{"formula": "TiPdGe", "sg": "No. 216", "case": "under biaxial strain of -0.75% in the (110) plane", "xc": "revPBE0", "computed smallest direct gap [eV]": 2.673, "energy relative to the unstrained cell [meV/atom]": 1.442, "mean in-plane stress, positive in tension [GPa]": -1.998}